MgPdPt2B (P4/mmm, tetragonal) was studied in DFT-r2SCAN, where its average QTAIM charge of Mg equals 1.65 e, its average QTAIM charge of Pd equals -0.36 e, its average QTAIM charge of Pt equals -0.77 e and its average QTAIM charge of B equals 0.24 e.
C16H12Br2N4Zn (P-1) was studied in r2SCAN+rVV10, where its average QTAIM charge of Zn equals 1.12 e, its average QTAIM charge of C equals 0.13 e, its average QTAIM charge of N equals -0.80 e, its average QTAIM charge of H equals 0.10 e and its average QTAIM charge of Br equals -0.64 e.